Simulation summary

According to rev-vdW-DF2, a sheet of HfZr3S8 (P2/m) (2 layers) has an electron affinity of 5.47 eV. At the PET-MAD-S 1.6 (machine-learned potential) level, Be3ZnTeS3 (R3m) shows a transverse speed of sound in a polycrystal of 3.609 km/s and an elastic Debye temperature of 458.7 K. According to r2SCAN+rVV10, Cs2TiBr5I (I4mm) has a calculated widest gap near the Fermi level of 1.319 eV and a calculated gap between filled and empty levels of 1.319 eV. According to DFT-HSE06, TiCoSn (Pnma) has a calculated band gap of 0.00 eV. At the r2SCAN+D3(BJ) level, SrMgBiI (R-3m) shows a mean electron mass of 0.36 m_e. At the DFT-HSE06 level, a tantalum-for-hafnium substitution in HfRhPtAl (I-4m2) (substituted fraction x = 1/8) shows a substitution energy of 1.39 eV. At the SevenNet-l3i5 (machine-learned potential) level, Nb2CoNi3 (P63/mmc) shows a volume of 12.9 Å³/atom. At the DFT-HSE06 level, P substituting for S (next to 1 Cu and 3 In) in CuInS2 (R3m) (1 in 14) (remark: doubtful: it includes the strain energy of another functional's geometry) shows a substitution energy of 0.62 eV. At the DFT-PBEsol level, Ir3Cu2(10-11) (R-3m) (4.6 Å thick film) (remark: doubtful: the cells may differ in a second way, such as a distortion that only some of them made, so their differences needn't come from the stated change) shows a work function of 5.21 eV. According to SevenNet-l3i5 (machine-learned potential), B substituting for N (next to 3 Hf and 3 Zr) in Hf3Zr4TiN8 (R-3m) (1 in 16) has a substitution energy of 2.16 eV. At the DFT-r2SCAN level, YRh2Ga2(100) (P4/nmm) (6.3 Å thick film) shows a surface energy of 1.52 J/m2. According to r2SCAN+D3(BJ)-ATM, SrCa2Te3(010) (Immm) (6.4 Å thick film) has an electron affinity of 2.56 eV. According to HSE12s+SOC, the (110) surface of TiTaW2 (F-43m) (4.5 Å film) (remark: doubtful: it includes the strain energy of another functional's geometry) has a surface energy of 2.88 J/m2. At the DFT-r2SCAN level, the (11-20) surface of PtNi2Cu3 (P3m1) (5.2 Å film) shows a net moment of 0.28 μB/atom. At the HISS level, Co2PdNi2 (I4/mmm) shows a density of states within about 0.2 eV of the Fermi level of 0.347 states/eV per atom, a spin polarisation near the Fermi level of -38.63 % and a largest spin moment on one atom of 2.312 μB. According to DFT-PBEsol, Ti2Ni2GeSi (Pmc21) has an energy of formation of -0.84 eV/atom.